formula & system & method & remark & shift of the top interface's electron barrier from the unmodified interface's [eV] \\
\hline
a shorted capacitor of polar (Pca21) Hf0.5Zr0.5O2 (001) between W(110) electrodes & 8 cation planes thick, ordered alloy, bcc W strained to fit the film, abrupt single-domain model, polarization counted from cubic fluorite, with Ru in place of the metal of the electrode's first plane at its top interface, polarized away from the top interface & PBEsol on r²SCAN+rVV10 geometries & not checked against measurements & 0.38 \\